Calculated properties

compound & system & theory & remark & result \\
\hline
clean (001) surface of C54-type TiSi₂ & reaction [C6H6N]* + MoCl5 → Cl* + [C6H6N]MoCl4 at a full inhibitor layer of aniline (bound by aniline → C6H6N* + H*; 4.5 per nm²), A = 1.57 nm², P = 10 Pa & transition-state theory on optB88-vdW//r2SCAN+rVV10 & not checked against measurements; from a constrained structure, not a true saddle; the adsorbed precursor is ionized, so this holds only at about one per cell; the slab has a lower form; with estimated vibrations & log10 of the net rate per site in s⁻¹ at 250 °C, ignoring competing reactions -12.5; log10 of the net rate per site in s⁻¹ at 400 °C, ignoring competing reactions -9.8; log10 of the net rate per site in s⁻¹ at 550 °C, ignoring competing reactions -8.1 \\
bare NiAl(110) surface & reaction [C6H6N]* + MoCl5 → Cl* + [C6H6N]MoCl4 at a full inhibitor layer of aniline (bound by aniline → C6H6N* + ½ H2; 4.3 per nm²), A = 0.92 nm², P = 10 Pa & transition-state theory on r2SCAN+rVV10 & not checked against measurements; a lower path may exist; from a constrained structure, not a true saddle; other bonds change too; the adsorbed precursor is ionized, so this holds only at about one per cell; the top may be a constrained point on the way into the layer; with estimated vibrations & log10 of the net rate per site in s⁻¹ at 250 °C, ignoring competing reactions -10.5; log10 of the net rate per site in s⁻¹ at 400 °C, ignoring competing reactions -8.3; log10 of the net rate per site in s⁻¹ at 550 °C, ignoring competing reactions -6.8 \\
amorphous SiO2 with 4.1 OH per nm² & reaction [C11H19O2]* + Mo(CO)6 → [C11H19O2]Mo(CO)5* + CO at a full inhibitor layer of 2,2,6,6-tetramethyl-3,5-heptanedione (enol) (bound by Hthd + OH* → C11H19O2* + H2O; 1.4 per nm²), 1.45 nm² cell, gas at 10 Pa & transition-state theory on optB88-vdW//r2SCAN+rVV10 & not checked against measurements; an unconfirmed saddle; one patch of a glass that a learned potential made; the reference layer relaxed to a lower form; the slab has a lower form; with estimated vibrations & log10 of the net rate per site in s⁻¹ at 150 °C, ignoring competing reactions -16.7; log10 of the net rate per site in s⁻¹ at 250 °C, ignoring competing reactions -13.6; log10 of the net rate per site in s⁻¹ at 350 °C, ignoring competing reactions -11.4 \\
amorphous Si3N4 with 4.3 NH2 and 4.3 NH per nm² & reaction Ru(chd)(CO)3 → Ru(chd)(CO)2* + CO (Ru(chd)(CO)3 = tricarbonyl(1,3-cyclohexadiene)ruthenium), 1.16 nm² cell, gas at 10 Pa & transition-state theory on r2SCAN+rVV10 & this method missed its lab check on sticking probabilities; its edge-sharing tetrahedra may be unusually reactive; one patch of a glass that a learned potential made; the slab has a lower form & log10 of the net rate per site in s⁻¹ at 150 °C, ignoring competing reactions -11.4; log10 of the net rate per site in s⁻¹ at 250 °C, ignoring competing reactions -9.3; log10 of the net rate per site in s⁻¹ at 350 °C, ignoring competing reactions -7.9; log10 of the net rate per site in s⁻¹ at 450 °C, ignoring competing reactions -6.9 \\
clean Cu(111) & reaction Hf(NO3)4 → HfN4O12* (with its ring open) at a full inhibitor layer of acetylacetone (enol) (bound by Hacac → C5H7O2* + ½ H2; 2.7 per nm²), A = 1.48 nm², P = 10 Pa & transition-state theory on optB88-vdW//r2SCAN+rVV10 & not checked against measurements; the inhibitors move aside, over an unknown barrier; with estimated vibrations & log10 of the net rate per site in s⁻¹ at 150 °C, ignoring competing reactions 4.1; log10 of the net rate per site in s⁻¹ at 250 °C, ignoring competing reactions 4.0; log10 of the net rate per site in s⁻¹ at 350 °C, ignoring competing reactions 4.0 \\
clean Mo(110) & reaction MoOCl4 → MoOCl3* + Cl* at a full inhibitor layer of aniline (bound by aniline → C6H6N* + ½ H2; 2.6 per nm²), less one molecule per cell,, A = 1.54 nm², P = 10 Pa & transition-state theory on rev-vdW-DF2//r2SCAN+rVV10 & not checked against measurements; its electronic state is in doubt; the product can fall back, so it assumes a further step that takes 1 s; with estimated vibrations & log10 of the net rate per site in s⁻¹ at 250 °C, ignoring competing reactions 2.5; log10 of the net rate per site in s⁻¹ at 400 °C, ignoring competing reactions 2.0; log10 of the net rate per site in s⁻¹ at 550 °C, ignoring competing reactions 1.6 \\
bare TiN(100) surface & reaction MoOCl4 → MoOCl3* + Cl* at a full inhibitor layer of pyridine (bound by pyridine → C5H4N* + ½ H2; 4.5 per nm²), less one molecule per cell,, A = 1.78 nm², P = 10 Pa & transition-state theory on r2SCAN+rVV10 & not checked against measurements; no saddle was found; the product can fall back, so it assumes a further step that takes 1 s; the products lie above the transition state; with estimated vibrations & log10 of the net rate per site in s⁻¹ at 250 °C, ignoring competing reactions -3.1; log10 of the net rate per site in s⁻¹ at 400 °C, ignoring competing reactions -2.4; log10 of the net rate per site in s⁻¹ at 550 °C, ignoring competing reactions -2.0 \\
bare W(110) & reaction [C2H6N]* + Hf(OtBu)4 → OtBu* + [C2H6N]Hf(OtBu)3 (Hf(OtBu)4 = tetrakis(tert-butoxo)hafnium) at a full inhibitor layer of bis(dimethylamino)dimethylsilane (bound by SiMe2(NMe2)2 → SiC4H12N* + C2H6N*; 1.3 per nm²), 1.48 nm² cell, gas at 10 Pa & transition-state theory on optB88-vdW//r2SCAN+rVV10 & not checked against measurements; from a constrained structure, not a true saddle; the final products' energy is unknown; with estimated vibrations & log10 of the net rate per site in s⁻¹ at 150 °C, ignoring competing reactions -43.4; log10 of the net rate per site in s⁻¹ at 250 °C, ignoring competing reactions -36.6; log10 of the net rate per site in s⁻¹ at 350 °C, ignoring competing reactions -31.8 \\
OH-terminated amorphous Al₂O₃ (7.2 OH nm⁻²) & reaction O-H* + MoO2Cl2 → O-MoO2Cl* + HCl at a full inhibitor layer of phenol (bound by phenol + OH* → C6H5O* + H2O; 3.6 per nm²), less one molecule per cell,, A = 1.11 nm², P = 10 Pa & transition-state theory on r2SCAN+rVV10 & not checked against measurements; one patch of a glass that a learned potential made; the slab has a lower form; with estimated vibrations & log10 of the net rate per site in s⁻¹ at 250 °C, ignoring competing reactions -0.2; log10 of the net rate per site in s⁻¹ at 400 °C, ignoring competing reactions -0.4; log10 of the net rate per site in s⁻¹ at 550 °C, ignoring competing reactions -0.4 \\
Cu2O(100) with 5.6 bridging OH per nm² (a model of copper's native oxide) & reaction O-H* + Ta(NMe2)5 → O-Ta(NMe2)4* + HNMe2 (Ta(NMe2)5 = pentakis(dimethylamido)tantalum), 1.43 nm² cell, gas at 10 Pa & transition-state theory on HSE06-D3(BJ)//r2SCAN+rVV10 & r2SCAN+rVV10 missed its lab check on sticking probabilities & log10 of the net rate per site in s⁻¹ at 150 °C, ignoring competing reactions 4.1; log10 of the net rate per site in s⁻¹ at 250 °C, ignoring competing reactions 4.0; log10 of the net rate per site in s⁻¹ at 350 °C, ignoring competing reactions 3.6; log10 of the net rate per site in s⁻¹ at 450 °C, ignoring competing reactions 2.8 \\
hydroxylated m-ZrO₂(1̄11), bridging OH coverage 4.5 nm⁻² & reaction [C4H9S]* + MoCl5 → Cl* + [C4H9S]MoCl4 at a full inhibitor layer of butanethiol (bound by BuSH + OH* → C4H9S* + H2O; 3.0 per nm²), less one molecule per cell,, A = 1.33 nm², P = 10 Pa & transition-state theory on optB88-vdW//r2SCAN+rVV10 & not checked against measurements; in the adsorbed product the ligand only bridges to the surface; no saddle was found; the products lie above the transition state; with estimated vibrations & log10 of the net rate per site in s⁻¹ at 250 °C, ignoring competing reactions 0.2; log10 of the net rate per site in s⁻¹ at 400 °C, ignoring competing reactions 4.0; log10 of the net rate per site in s⁻¹ at 550 °C, ignoring competing reactions 4.0 \\
clean Ru(0001) & reaction Hf(MeCp)2Me(OMe) → Hf(MeCp)2(OMe)* + Me* (Hf(MeCp)2Me(OMe) = methoxo(methyl)bis(methylcyclopentadienyl)hafnium) at a full inhibitor layer of (dimethylamino)trimethylsilane (bound by SiMe3(NMe2) → SiC5H14N* + ½ H2; 1.9 per nm²), A = 1.57 nm², P = 10 Pa & transition-state theory on rev-vdW-DF2//r2SCAN+rVV10 & not checked against measurements; a product has no bond to the surface, and might desorb; from a constrained structure, not a true saddle; the inhibitors move aside, over an unknown barrier; the product can fall back, so it assumes a further step that takes 1 s; the top may be a constrained point on the way into the layer; with estimated vibrations & log10 of the net rate per site in s⁻¹ at 150 °C, ignoring competing reactions -21.2; log10 of the net rate per site in s⁻¹ at 250 °C, ignoring competing reactions -20.6; log10 of the net rate per site in s⁻¹ at 350 °C, ignoring competing reactions -20.1 \\